Computed values

## Se in No. 152, strained +0.75% in shear between [11$\bar{2}$0] and [0001]
r2SCAN+D3(BJ) results
lowest Γ-point phonon frequency excluding acoustic modes (imaginary reported as negative): 107.1 1/cm

## LiH$_4$WNS$_4$ in No. 82
r2SCAN+D3(BJ) results
lowest Γ-point phonon frequency excluding acoustic modes (imaginary reported as negative): -167.9 1/cm

## fluorite-type PtSn$_2$ in No. 225
optB88-vdW results
lowest Γ-point phonon frequency excluding acoustic modes (imaginary reported as negative): 112.8 1/cm

## calcium indium telluride CaIn$_2$Te$_4$ in No. 66
PBEsol results
lowest Γ-point phonon frequency excluding acoustic modes (imaginary reported as negative): 26.90 1/cm
orientation-averaged phonon thermal conductivity at room temperature: 0.773 W/mK
average lattice thermal conductivity of the isotopically pure crystal at room temperature: 0.776 W/mK

## CsRb$_3$AuICl$_2$ in No. 6
r2SCAN+D3(BJ)-ATM results
lowest Γ-point phonon frequency excluding acoustic modes (imaginary reported as negative): 23.96 1/cm
ε$_∞$ (isotropic average): 2.726
orientationally averaged refractive index in the long-wavelength limit: 1.651

## K$_2$HfTeO$_6$ in No. 225, +2.4% axial strain along [001] at fixed cross-section
r²SCAN results
lowest Γ-point phonon frequency excluding acoustic modes (imaginary reported as negative): 135.6 1/cm
ε$_∞$ (isotropic average): 3.895
orientationally averaged refractive index in the long-wavelength limit: 1.974
optical birefringence (extraordinary minus ordinary): 0.008

## BaCa3Si8 in R32
PET-MAD-S 1.6 (machine-learned potential) results
lowest Γ-point phonon frequency excluding acoustic modes (imaginary reported as negative): 66.24 1/cm

## NiAs-type PtSn in P63/mmc
HISS results
lowest Γ-point phonon frequency excluding acoustic modes (imaginary reported as negative): 82.13 1/cm

## ordered Cd$_{0.75}$Hg$_{0.25}$S$_{0.75}$Te$_{0.25}$ in No. 25
Stillinger-Weber (force field) results
lowest Γ-point phonon frequency excluding acoustic modes (imaginary reported as negative): 55.78 1/cm

## BaHSCl in P63mc
r2SCAN+D3(BJ)-ATM results
lowest Γ-point phonon frequency excluding acoustic modes (imaginary reported as negative): 47.40 1/cm
ε$_∞$ (isotropic average): 3.192
orientationally averaged refractive index in the long-wavelength limit: 1.787
optical birefringence (extraordinary minus ordinary): -0.064

## LiAg2SbS4 in I-4
HSE06 results
lowest Γ-point phonon frequency excluding acoustic modes (imaginary reported as negative): 35.13 1/cm

## BaSbAuTe$_3$ in No. 11
PET-OMAD-S (machine-learned potential) results
lowest Γ-point phonon frequency excluding acoustic modes (imaginary reported as negative): 23.94 1/cm

## ordered Cd$_{0.5}$Hg$_{0.5}$Se in No. 160
r²SCAN results
lowest Γ-point phonon frequency excluding acoustic modes (imaginary reported as negative): 18.77 1/cm

## Ni$_2$CuAl$_4$ intermetallic in No. 139
HSE06 results
lowest Γ-point phonon frequency excluding acoustic modes (imaginary reported as negative): 85.50 1/cm

## barium nickel tin oxide BaNi$_2$Sn$_2$O$_7$ in No. 139
SevenNet-0 (machine-learned potential) results
remark: not the ground state
lowest Γ-point phonon frequency excluding acoustic modes (imaginary reported as negative): 87.28 1/cm

## Ca$_2$RhPt$_3$ intermetallic in No. 166, strained +2.25% in shear between [1$\bar{1}$00] and [0001]
r²SCAN results
lowest Γ-point phonon frequency excluding acoustic modes (imaginary reported as negative): 79.20 1/cm